* indium zinc oxide (amorphous, 1 In per 2 Zn), In atom (with a share of the trapped electrons; neighbours O at 2.05, 2.13 and 2.23 Å; nearest metal Zn at 2.63 Å; 3.57 Å from the defect) at interstitial H (charge -1; as a hydroxyl; nearest metals Zn at 2.5 Å, In at 2.8 Å, Zn at 2.9 Å, Zn at 3.1 Å and In at 3.1 Å): LAK ΔSCF on r²SCAN geometries (remark: not checked against measurements; a learned potential made the glass; it may ionize in a larger cell; metals trap two of the electrons, and in HSE06 such forms are almost never as stable as charge +1; without the cell's charged background, about 0.2 eV higher per unit of positive charge) core-level In 3d binding-energy shift (relative to its element's mean in the defect-free film) -0.67 eV
* indium zinc oxide (amorphous, 1 In per 1 Zn), In atom (with a share of the trapped electrons; neighbours O at 2.15, 2.29, 2.29, 2.36 and 2.38 Å; nearest metal Zn at 2.79 Å; 3.97 Å from the defect) at an O vacancy holding one H (charge -1; as H on metal; the missing O was bonded to 1 In and 2 Zn; nearest metals Zn at 1.8 Å, In at 2.4 Å, Zn at 2.4 Å, In at 3.4 Å and Zn at 3.7 Å): r²SCAN ΔSCF (remark: not checked against measurements; a learned potential made the glass; it may ionize in a larger cell; metals trap two of the electrons, and in HSE06 such forms are almost never as stable as charge +1; without the cell's charged background, about 0.2 eV higher per unit of positive charge) core-level In 3d binding-energy shift (relative to its element's mean in the defect-free film) -0.73 eV
* amorphous In-Ga-Zn oxide (In:Ga:Zn = 5:1:6), In atom (with a share of the trapped electrons; neighbours O at 2.14, 2.27, 2.34 and 2.42 Å; nearest metal Zn at 2.84 Å; 1.57 Å from the defect) at an O vacancy with one H 2.5 Å away (charge -1; as H on metal; the missing O was bonded to 2 In and 2 Zn; the metals nearest to the vacant site are In at 1.6 Å, In at 1.9 Å, In at 2.5 Å, Zn at 2.5 Å and Zn at 2.8 Å): r²SCAN ΔSCF (remark: not checked against measurements; a learned potential made the glass; it may ionize in a larger cell; metals trap two of the electrons, and in HSE06 such forms are almost never as stable as charge +1; includes a lasting rearrangement of the glass; without the cell's charged background, about 0.2 eV higher per unit of positive charge) core-level In 3d binding-energy shift (relative to its element's mean in the defect-free film) -0.05 eV
* germanium-I, complex of an In substitutional and a S substitutional (In_Ge–S_Ge), at the measured lattice, charge +1, atom: In with 3 Ge at 2.56 Å and 1 S at 2.68 Å, part of the defect: r²SCAN ΔSCF (remark: such values missed their lab check, which had only other elements; one k-point can split like atoms by about 0.3 eV) core-level In 3d binding-energy shift (relative to In on Ge's site at charge -1) 1.00 eV, initial-state part of the In 3d shift (relative to In on Ge's site at charge -1) 0.87 eV, final-state (screening) part of the In 3d shift (relative to In on Ge's site at charge -1) 0.13 eV
* In2O3 in the amorphous state, In atom (with a share of the trapped electrons; neighbours O at 2.07, 2.11, 2.26 and 2.28 Å; nearest metal In at 3.14 Å; 1.95 Å from the defect) at an O vacancy (charge 0; the missing O was bonded to 4 In; nearest metals In at 2.0 Å, In at 2.2 Å, In at 2.5 Å, In at 2.5 Å and In at 3.4 Å): LAK ΔSCF on r²SCAN geometries (remark: not checked against measurements; a learned potential made the glass; it may ionize in a larger cell) core-level In 3d binding-energy shift (relative to its element's mean in the defect-free film) -0.71 eV
* indium zinc oxide (amorphous, 5 In per 1 Zn), In atom (with a share of the trapped electrons; neighbours O at 2.09, 2.19, 2.27 and 2.56 Å; nearest metal In at 3.20 Å; 1.71 Å from the defect) at an O vacancy with one H 3.4 Å away (charge -1; as H on metal; the missing O was bonded to 3 In and 1 Zn; the metals nearest to the vacant site are In at 1.7 Å, In at 2.0 Å, In at 2.4 Å, In at 2.5 Å and Zn at 3.7 Å): LAK ΔSCF on r²SCAN geometries (remark: not checked against measurements; a learned potential made the glass; the structure isn't a minimum in HSE06; it may ionize in a larger cell; metals trap two of the electrons, and in HSE06 such forms are almost never as stable as charge +1; without the cell's charged background, about 0.2 eV higher per unit of positive charge) core-level In 3d binding-energy shift (relative to its element's mean in the defect-free film) -0.34 eV
* amorphous InGaZnO4 (cooled at 3 K/ps), In atom (with a share of the trapped electrons; neighbours O at 2.18, 2.29, 2.35 and 2.51 Å; nearest metal Zn at 2.63 Å; 2.6 Å from the defect) at interstitial H (charge -1; as a hydroxyl; nearest metals Zn at 2.5 Å, In at 2.5 Å, Zn at 2.5 Å, In at 2.6 Å and Zn at 2.6 Å): HSE06 ΔSCF on r²SCAN geometries (remark: not checked against measurements; a learned potential made the glass; it may ionize in a larger cell; metals trap two of the electrons, and in HSE06 such forms are almost never as stable as charge +1; includes a lasting rearrangement of the glass; without the cell's charged background, about 0.2 eV higher per unit of positive charge) core-level In 3d binding-energy shift (relative to its element's mean in the defect-free film) -0.46 eV
* indium gallium oxide (amorphous, 1 In per 5 Ga), metal atom (of those within 4 Å) whose 1s level changes most at an O vacancy (charge +2): LAK ΔSCF on r²SCAN geometries (remark: not checked against measurements; a learned potential made the glass; without the cell's charged background, about 0.2 eV higher per unit of positive charge; some sites aren't minima in HSE06; most sites include a lasting rearrangement of the glass) core-level In 3d binding-energy shift (relative to its element's mean in the defect-free film, mean over 6 sites where that is In) 0.42 eV, core-level In 3d binding-energy shift (relative to its element's mean in the defect-free film, lowest of 6 sites where that is In) 0.13 eV, core-level In 3d binding-energy shift (relative to its element's mean in the defect-free film, highest of 6 sites where that is In) 0.64 eV
* non-crystalline In–Ga–Zn oxide with [In]:[Ga]:[Zn] = 2:1:3, In atom (neighbours O at 2.06, 2.09, 2.12, 2.19 and 2.44 Å; nearest metal Ga at 3.40 Å; 2.34 Å from the defect) at an O vacancy (charge +2; the missing O was bonded to 2 In and 2 Zn; nearest metals In at 2.3 Å, In at 2.6 Å, Zn at 2.7 Å, Zn at 3.0 Å and Zn at 3.1 Å): HSE06 ΔSCF on r²SCAN geometries (remark: not checked against measurements; a learned potential made the glass; without the cell's charged background, about 0.2 eV higher per unit of positive charge) core-level In 3d binding-energy shift (relative to its element's mean in the defect-free film) 0.38 eV
* indium gallium oxide (amorphous, 1 In per 1 Ga), In atom (with a share of the trapped electrons; neighbours O at 2.08, 2.10, 2.12 and 2.19 Å; nearest metal In at 3.00 Å; 1.97 Å from the defect) at an O vacancy (charge 0; the missing O was bonded to 3 In and 1 Ga; nearest metals In at 1.6 Å, In at 2.0 Å, Ga at 2.4 Å, In at 2.4 Å and In at 3.7 Å): HSE06 ΔSCF on r²SCAN geometries (remark: not checked against measurements; a learned potential made the glass) core-level In 3d binding-energy shift (relative to its element's mean in the defect-free film) -0.09 eV
* non-crystalline In–Ga–Zn oxide with [In]:[Ga]:[Zn] = 3:1:1, In atom (with a share of the trapped electrons; neighbours O at 2.16, 2.18, 2.31 and 2.57 Å; nearest metal Zn at 2.68 Å; 2.62 Å from the defect) at an O vacancy holding one H (charge -1; as H on metal; the missing O was bonded to 2 In and 2 Zn; nearest metals Zn at 1.8 Å, Zn at 1.9 Å, In at 2.1 Å, In at 2.6 Å and Zn at 3.7 Å): HSE06 ΔSCF on r²SCAN geometries (remark: not checked against measurements; a learned potential made the glass; it may ionize in a larger cell; metals trap two of the electrons, and in HSE06 such forms are almost never as stable as charge +1; without the cell's charged background, about 0.2 eV higher per unit of positive charge) core-level In 3d binding-energy shift (relative to its element's mean in the defect-free film) -0.80 eV
* Al2O3 on In-terminated InP(001), In atom (bonded to 2 O at 2.09 to 2.25 Å and 2 P at 2.52 to 2.60 Å; 0.0 Å from the defect's centre; 0.6 Å into the InP from the interface) at an In dangling bond (backed by two P and one O) (charge +1; 0.6 Å into the InP from the interface) in a stack: HSE06 ΔSCF (remark: atoms' shifts narrowly missed their lab check; one small model of the interface; the defect has rebonded away from its first site) core-level In 3d binding-energy shift (relative to the same atom without the defect) 1.01 eV
* non-crystalline In–Ga–Zn oxide with [In]:[Ga]:[Zn] = 1:4:1, In atom (with a share of the trapped electrons; neighbours O at 2.07, 2.10, 2.11 and 2.21 Å; nearest metal Ga at 2.61 Å; 4.79 Å from the defect) at interstitial H (charge -1; as a hydroxyl; nearest metals Ga at 2.5 Å, Ga at 2.6 Å, In at 2.8 Å, Ga at 2.8 Å and Ga at 3.6 Å): LAK ΔSCF on r²SCAN geometries (remark: not checked against measurements; a learned potential made the glass; metals trap two of the electrons, and in HSE06 such forms are almost never as stable as charge +1; without the cell's charged background, about 0.2 eV higher per unit of positive charge) core-level In 3d binding-energy shift (relative to its element's mean in the defect-free film) -0.19 eV
* non-crystalline In–Ga–Zn oxide with [In]:[Ga]:[Zn] = 10:1:1, In atom (with a share of the trapped electrons; neighbours O at 2.15, 2.16, 2.17 and 2.39 Å; nearest metal In at 2.96 Å; 2.18 Å from the defect) at an O vacancy holding one H (charge -1; as H on metal; the missing O was bonded to 3 In; nearest metals In at 1.8 Å, In at 2.2 Å, In at 2.2 Å, In at 2.9 Å and In at 3.6 Å): r²SCAN ΔSCF (remark: not checked against measurements; a learned potential made the glass; it may ionize in a larger cell; metals trap two of the electrons, and in HSE06 such forms are almost never as stable as charge +1; without the cell's charged background, about 0.2 eV higher per unit of positive charge) core-level In 3d binding-energy shift (relative to its element's mean in the defect-free film) -0.51 eV
* indium zinc oxide (amorphous, 2 In per 1 Zn), In atom (with a share of the trapped electrons; neighbours O at 2.11, 2.22, 2.35 and 2.47 Å; nearest metal In at 2.85 Å; 1.99 Å from the defect) at an O vacancy holding one H (charge -1; as H on metal; the missing O was bonded to 3 In; nearest metals In at 1.9 Å, In at 2.0 Å, In at 2.7 Å, Zn at 3.0 Å and Zn at 3.1 Å): LAK ΔSCF on r²SCAN geometries (remark: not checked against measurements; a learned potential made the glass; it may ionize in a larger cell; metals trap two of the electrons, and in HSE06 such forms are almost never as stable as charge +1; without the cell's charged background, about 0.2 eV higher per unit of positive charge) core-level In 3d binding-energy shift (relative to its element's mean in the defect-free film) -0.07 eV
* CuAu-I ordered In0.5Ga0.5As (P-4m2), complex of S substituting for As and a missing As atom (S_As–V_As), In and Ga in alternate (001) planes (the real alloy is mostly random), charge 0, atom: In with 1 Ga at 2.71 Å, 2 As at 2.79 to 2.80 Å and 1 In at 2.92 Å, part of the defect: r²SCAN ΔSCF (remark: such values missed their lab check, which had only other elements; one k-point can split like atoms by about 0.3 eV) core-level In 3d binding-energy shift (relative to the perfect crystal) -0.22 eV, initial-state part of the In 3d shift (relative to the perfect crystal) -0.03 eV, final-state (screening) part of the In 3d shift (relative to the perfect crystal) -0.19 eV
* non-crystalline In–Ga–Zn oxide with [In]:[Ga]:[Zn] = 4:1:1, In atom (with a share of the trapped electrons; neighbours O at 2.13, 2.18, 2.19, 2.28 and 2.36 Å; nearest metal In at 2.92 Å; 2.16 Å from the defect) at an O vacancy (charge 0; the missing O was bonded to 4 In; nearest metals In at 1.9 Å, In at 2.2 Å, In at 2.3 Å, In at 2.7 Å and In at 3.9 Å): LAK ΔSCF on r²SCAN geometries (remark: not checked against measurements; a learned potential made the glass) core-level In 3d binding-energy shift (relative to its element's mean in the defect-free film) -0.26 eV
* amorphous Al2O3/amorphous InGaZnO4 heterostructure, In atom (bonded to 4 O at 2.12 to 2.16 Å and 1 S at 2.55 Å; bonded to the added S; 0.7 Å into the amorphous Al2O3 from the interface) at an O vacancy with added S (charge 0; 1.6 Å into the amorphous InGaZnO4 from the interface) in a stack: HSE06 ΔSCF (remark: atoms' shifts narrowly missed their lab check; one small model of the interface) core-level In 3d binding-energy shift (relative to the same atom without the defect) 0.00 eV
* non-crystalline In–Ga–Zn oxide with [In]:[Ga]:[Zn] = 2:1:2, In atom (neighbours O at 2.09, 2.12, 2.18 and 2.18 Å; H at 1.81 Å; nearest metal Zn at 2.87 Å; 1.81 Å from the defect) at interstitial H (charge -1; as H on metal; nearest metals In at 1.8 Å, Zn at 1.9 Å, Ga at 2.7 Å, Zn at 2.8 Å and In at 3.6 Å): LAK ΔSCF on r²SCAN geometries (remark: not checked against measurements; a learned potential made the glass; usually not the lowest form at this charge; includes a lasting rearrangement of the glass; without the cell's charged background, about 0.2 eV higher per unit of positive charge) core-level In 3d binding-energy shift (relative to its element's mean in the defect-free film) 0.06 eV
* non-crystalline In–Ga–Zn oxide with [In]:[Ga]:[Zn] = 1:1:4, In atom (with a share of the trapped electrons; neighbours O at 2.18, 2.22, 2.37 and 2.41 Å; nearest metal Zn at 2.70 Å; 1.45 Å from the defect) at an O vacancy with one H 3.0 Å away (charge -1; as H on metal; the missing O was bonded to 1 In and 2 Zn; the metals nearest to the vacant site are In at 1.5 Å, Zn at 1.7 Å, Zn at 2.6 Å, Ga at 3.1 Å and Zn at 3.1 Å): r²SCAN ΔSCF (remark: not checked against measurements; a learned potential made the glass; metals trap two of the electrons, and in HSE06 such forms are almost never as stable as charge +1; without the cell's charged background, about 0.2 eV higher per unit of positive charge) core-level In 3d binding-energy shift (relative to its element's mean in the defect-free film) -0.21 eV
* indium gallium oxide (amorphous, 3 In per 1 Ga), In atom (neighbours O at 2.06, 2.08, 2.10, 2.19 and 2.20 Å; nearest metal Ga at 3.24 Å; 2.18 Å from the defect) at an O vacancy (charge +2; the missing O was bonded to 4 In; nearest metals In at 2.2 Å, In at 2.4 Å, In at 2.7 Å, In at 2.7 Å and In at 3.3 Å): LAK ΔSCF on r²SCAN geometries (remark: not checked against measurements; a learned potential made the glass; includes a lasting rearrangement of the glass; without the cell's charged background, about 0.2 eV higher per unit of positive charge) core-level In 3d binding-energy shift (relative to its element's mean in the defect-free film) 0.44 eV
* amorphous In-Ga-Zn oxide (In:Ga:Zn = 1:2:1), In atom (neighbours O at 2.02, 2.14, 2.16, 2.21 and 2.25 Å; nearest metal Ga at 3.27 Å), defect-free, quenched sample 6: r²SCAN ΔSCF (remark: not checked against measurements; a learned potential made the glass) core-level In 3d binding-energy shift (relative to its element's mean in the defect-free film) 0.03 eV
* non-crystalline In–Ga–Zn oxide with [In]:[Ga]:[Zn] = 2:3:1, In atom (with a share of the trapped electrons; neighbours O at 2.12, 2.12, 2.13 and 2.16 Å; nearest metal Ga at 3.07 Å; 2.04 Å from the defect) at an O vacancy (charge 0; the missing O was bonded to 2 In and 2 Ga; nearest metals Ga at 1.6 Å, In at 2.0 Å, In at 2.2 Å, Ga at 2.2 Å and Zn at 3.5 Å): LAK ΔSCF on r²SCAN geometries (remark: not checked against measurements; a learned potential made the glass) core-level In 3d binding-energy shift (relative to its element's mean in the defect-free film) -0.22 eV
* amorphous HfO2/amorphous In2O3 heterostructure, In atom (bonded to 5 O at 2.07 to 2.18 Å; 2.6 Å from the defect's centre; 2.4 Å into the amorphous In2O3 from the interface) at an O vacancy (charge +2; at the interface) in a stack: PBEsol ΔSCF on HSE06 geometries (remark: atoms' shifts narrowly missed their lab check; one small model of the interface; includes a wider rearrangement of the stack) core-level In 3d binding-energy shift (relative to the mean line inside the amorphous In2O3 without the defect) -0.06 eV, initial-state part of the In 3d shift (relative to the mean line inside the amorphous In2O3 without the defect) -0.07 eV, final-state (screening) part of the In 3d shift (relative to the mean line inside the amorphous In2O3 without the defect) 0.01 eV
* amorphous SiO2 on an amorphous InGaZnO4 substrate (structural model 2), In atom (bonded to 4 O at 2.10 to 2.12 Å and 1 N at 2.13 Å; bonded to the added N; 0.1 Å into the amorphous InGaZnO4 from the interface) at an O vacancy with added N (charge -1; 1.7 Å into the amorphous SiO2 from the interface) in a stack: r²SCAN ΔSCF on HSE06 geometries (remark: atoms' shifts narrowly missed their lab check; one small model of the interface) core-level In 3d binding-energy shift (relative to the same atom without the defect) -0.40 eV
* amorphous Al2O3 on amorphous In3GaZn2O8, In atom (bonded to 5 O at 2.03 to 2.25 Å; 3.2 Å from the defect's centre; 5.1 Å into the amorphous In3GaZn2O8 from the interface) at an O vacancy with added 2 H (charge +4; 2.3 Å into the amorphous In3GaZn2O8 from the interface) in a stack: r²SCAN ΔSCF on HSE06 geometries (remark: atoms' shifts narrowly missed their lab check; one small model of the interface; includes a wider rearrangement of the stack; an unsure alignment; the passivant doesn't stay bonded at the defect; the defect has rebonded away from its first site) core-level In 3d binding-energy shift (relative to the same atom without the defect) 1.15 eV
* non-crystalline In–Ga–Zn oxide with [In]:[Ga]:[Zn] = 3:2:1, In atom (neighbours O at 2.05, 2.15, 2.35 and 2.47 Å; H at 1.69 Å; nearest metal Ga at 3.12 Å; 1.69 Å from the defect) at an O vacancy holding one H (charge -1; as H on metal; the missing O was bonded to 2 In and 2 Ga; nearest metals Ga at 1.6 Å, Ga at 1.7 Å, In at 2.5 Å, In at 2.9 Å and In at 3.5 Å): r²SCAN ΔSCF (remark: not checked against measurements; a learned potential made the glass; metals trap two of the electrons, and in HSE06 such forms are almost never as stable as charge +1; includes a lasting rearrangement of the glass; without the cell's charged background, about 0.2 eV higher per unit of positive charge) core-level In 3d binding-energy shift (relative to its element's mean in the defect-free film) -0.09 eV
* non-crystalline In–Ga–Zn oxide with [In]:[Ga]:[Zn] = 3:1:2, In atom (with a share of the trapped electrons; neighbours O at 2.23, 2.25, 2.28 and 2.30 Å; nearest metal Zn at 3.10 Å; 1.66 Å from the defect) at an O vacancy with one H 3.3 Å away (charge -1; as H on metal; the missing O was bonded to 3 In and 1 Zn; the metals nearest to the vacant site are In at 1.7 Å, In at 2.1 Å, In at 2.5 Å, In at 2.7 Å and Zn at 3.7 Å): LAK ΔSCF on r²SCAN geometries (remark: not checked against measurements; a learned potential made the glass; it may ionize in a larger cell; metals trap two of the electrons, and in HSE06 such forms are almost never as stable as charge +1; without the cell's charged background, about 0.2 eV higher per unit of positive charge) core-level In 3d binding-energy shift (relative to its element's mean in the defect-free film) -0.42 eV
* indium gallium oxide (amorphous, 2 In per 1 Ga), In atom (neighbours O at 2.08, 2.18, 2.19, 2.21 and 2.27 Å; H at 1.91 Å; nearest metal Ga at 3.11 Å; 1.91 Å from the defect) at an O vacancy holding two H (charge 0; as two H on metals; the missing O was bonded to 4 In; nearest metals In at 2.2 Å, In at 2.2 Å, In at 2.3 Å, In at 2.4 Å and Ga at 3.7 Å): LAK ΔSCF on r²SCAN geometries (remark: not checked against measurements; a learned potential made the glass) core-level In 3d binding-energy shift (relative to its element's mean in the defect-free film) -0.17 eV
* amorphous In-Zn oxide (In:Zn = 1:5), In atom (with a share of the trapped electrons; neighbours O at 2.14, 2.17, 2.22 and 2.37 Å; nearest metal Zn at 2.55 Å; 3.0 Å from the defect) at an O vacancy holding one H (charge -1; as H on metal; the missing O was bonded to 4 Zn; nearest metals Zn at 1.9 Å, Zn at 1.9 Å, Zn at 2.0 Å, Zn at 2.5 Å and In at 3.0 Å): LAK ΔSCF on r²SCAN geometries (remark: not checked against measurements; a learned potential made the glass; it may ionize in a larger cell; metals trap two of the electrons, and in HSE06 such forms are almost never as stable as charge +1; without the cell's charged background, about 0.2 eV higher per unit of positive charge) core-level In 3d binding-energy shift (relative to its element's mean in the defect-free film) -0.60 eV
* amorphous In-Ga-Zn oxide (In:Ga:Zn = 1:1:2), In atom (with a share of the trapped electrons; neighbours O at 2.14, 2.16, 2.18 and 2.32 Å; nearest metal Ga at 2.58 Å; 4.2 Å from the defect) at interstitial H (charge -1; as a hydroxyl; nearest metals Zn at 2.5 Å, Ga at 2.5 Å, Zn at 2.6 Å, Ga at 2.7 Å and Zn at 2.8 Å): r²SCAN ΔSCF (remark: not checked against measurements; a learned potential made the glass; metals trap two of the electrons, and in HSE06 such forms are almost never as stable as charge +1; includes a lasting rearrangement of the glass; without the cell's charged background, about 0.2 eV higher per unit of positive charge) core-level In 3d binding-energy shift (relative to its element's mean in the defect-free film) -0.32 eV
* amorphous Al2O3/amorphous InGaZn4O7 heterostructure, In atom (bonded to 6 O at 2.04 to 2.25 Å; 2.6 Å from the defect's centre; 2.0 Å into the amorphous InGaZn4O7 from the interface) at interstitial H (charge +1; 2.1 Å into the amorphous InGaZn4O7 from the interface) in a stack: r²SCAN ΔSCF on HSE06 geometries (remark: atoms' shifts narrowly missed their lab check; one small model of the interface) core-level In 3d binding-energy shift (relative to the mean line inside the amorphous InGaZn4O7 without the defect) 0.19 eV